r²SCAN gives MoNbN (space group P4/nmm) a density of 9.04 g/cm³, an energy above competing phases of -11 meV/atom and a states at Fermi level of 0.271 per eV per atom.

r²SCAN gives Th3SiC (space group Cmcm) a density of 10.12 g/cm³, an energy above competing phases of 31 meV/atom, a cohesive energy of 6.51 eV/atom and a states at Fermi level of 0.65 per eV per atom.

r²SCAN predicts that Ga3P4H3 (space group R3m) has a magnetic moment of 0.00 μB per atom.

GGA-PBE gives fergusonite NbLuO4 (space group C2/c) a magnetic moment of 0.00 μB per atom.